Calculated properties

Within ωB97X-D3(BJ), the gas-phase reaction WOCl$_{4}$ + PH$_{3}$ → WO(PH$_{2}$)Cl$_{3}$ + HCl is found to have an activation entropy at 298 K and 1 bar (from separated reactants, singlet path) of -151.9 J/(mol K) and a zero-point contribution to the activation enthalpy (from separated reactants, singlet path) of -0.9 kJ/mol.

the gas-phase protolysis MoO2(acac)2 + HI → MoO2(acac)I + Hacac (Hacac: acetylacetone (enol), acac: acetylacetonate) was studied in ωB97X-D3(BJ), where its activation entropy at 298 K and 1 bar (from separated reactants, singlet path) equals -162.2 J/(mol K) and its zero-point contribution to the activation enthalpy (from separated reactants, singlet path) equals 12.0 kJ/mol.